{"compound": "CsGdS4", "space_group": "P4/nbm", "method": "HSE06", "theoretical smallest valence-to-conduction band separation at the same k-point [eV]": 2.33}
{"compound": "tetragonal Pt2SeS", "space_group": "No. 115", "method": "r²SCANh", "theoretical smallest valence-to-conduction band separation at the same k-point [eV]": 1.29, "D_calc [g/cm³]": 10.40}
{"compound": "monoclinic Ag3SnTe3", "space_group": "No. 14", "method": "HSEsol", "theoretical smallest valence-to-conduction band separation at the same k-point [eV]": 0.91, "D_calc [g/cm³]": 6.56, "E_compound − E_competing phases [meV/atom]": 67}
{"compound": "monoclinic Bi2(SeO3)3", "space_group": "No. 14", "method": "HSE06", "theoretical smallest valence-to-conduction band separation at the same k-point [eV]": 4.80}
{"compound": "Ge2As2Te5", "space_group": "P-3m1", "method": "HSE06", "theoretical smallest valence-to-conduction band separation at the same k-point [eV]": 0.62}
{"compound": "rhombohedral Rb4MgCl6", "space_group": "No. 167", "method": "HSE06", "theoretical smallest valence-to-conduction band separation at the same k-point [eV]": 6.26, "theoretical band gap with SOC [eV]": 6.21}
{"compound": "trigonal Bi4SnS7", "space_group": "No. 164", "method": "HSE06+D3", "theoretical smallest valence-to-conduction band separation at the same k-point [eV]": 0.95, "D_calc [g/cm³]": 6.65, "E_compound − E_competing phases [meV/atom]": 57}
{"compound": "inverse spinel MgGa2O4", "space_group": "No. 74", "method": "HSE06", "theoretical smallest valence-to-conduction band separation at the same k-point [eV]": 4.53}
{"compound": "brownmillerite Ca2Al2O5", "method": "HSE06", "theoretical smallest valence-to-conduction band separation at the same k-point [eV]": 5.31}
{"compound": "MgSnAsP", "space_group": "I212121", "method": "HSE06", "theoretical smallest valence-to-conduction band separation at the same k-point [eV]": 1.67, "theoretical band gap with SOC [eV]": 1.61}
{"compound": "La2GeCl2", "space_group": "P-3m1", "method": "HSE06", "theoretical smallest valence-to-conduction band separation at the same k-point [eV]": 1.00}
{"compound": "melilite-type Sr2MgGe2O7", "method": "HSE06", "theoretical smallest valence-to-conduction band separation at the same k-point [eV]": 5.60, "theoretical band gap with SOC [eV]": 5.50, "D_calc [g/cm³]": 4.24, "E_compound − E_competing phases [meV/atom]": -18}